DFT results

* MgCrO4 [C2/m], neutral Mg vacancy (site 2 of 2), 24-atom cell: r2SCAN total magnetic moment per cell 2 μ_B, max. atomic spin moment ms 0.446 μ_B
* monoclinic strontium orthosilicate, silver substituting for silicon (Ag_Si), 1 in 4: PBEsol total magnetic moment per cell 3 μ_B, max. atomic spin moment ms 0.641 μ_B
* NaAlPH [No. 186], neutral copper interstitial (Cu_i), 72-atom cell: DD-r²SCANH (remark: doubtful) total magnetic moment per cell 1 μ_B
* cubic stannic oxide [No. 205], calcium substituting for tin (Ca_Sn), 1 in 16: r2SCAN total magnetic moment per cell 2 μ_B, max. atomic spin moment ms 0.189 μ_B
* K2H6SnO6 [No. 148], neutral vacant hydrogen site (Va_H), 60-atom cell: WC total magnetic moment per cell 1 μ_B, max. atomic spin moment ms 0.835 μ_B
* BiSeO3Cl [No. 19], antimony substituting for selenium (Sb_Se), 1 in 4: PBEsol total magnetic moment per cell 1 μ_B, max. atomic spin moment ms 0.157 μ_B
* chalcopyrite zinc silicon phosphide [No. 122], cobalt substituting for zinc (Co_Zn), 1 in 8: r2SCAN total magnetic moment per cell 2.999 μ_B, max. atomic spin moment ms 2.173 μ_B
* Na2MgH4S2O8 [No. 2], phosphorus substituting for oxygen (P_O) (site 4 of 4), 1 in 16: LDA total magnetic moment per cell 1 μ_B, max. atomic spin moment ms 0.606 μ_B
* Cu2PtC6N8H6 [No. 164], neutral carbon antisite on the copper site (C_Cu), 69-atom cell: rVV10 (remark: doubtful: the cell isn't fully relaxed) total magnetic moment per cell 1 μ_B, max. atomic spin moment ms 0.597 μ_B
* Rb3LaCl6 [No. 148], selenium substituting for chlorine (Se_Cl), 1 in 18: r2SCAN total magnetic moment per cell 1 μ_B, max. atomic spin moment ms 0.742 μ_B
* W3MoS5Te3 [No. 8], neutral molybdenum antisite on the tellurium site (Mo_Te) (site 3 of 3), 24-atom cell: r²SCAN+D3(BJ) total magnetic moment per cell 2 μ_B, max. atomic spin moment ms 1.806 μ_B
* rutile germanium oxide [No. 136], molybdenum substituting for germanium (Mo_Ge), 1 in 8: r²SCAN+D3(BJ) total magnetic moment per cell 2 μ_B, max. atomic spin moment ms 1.201 μ_B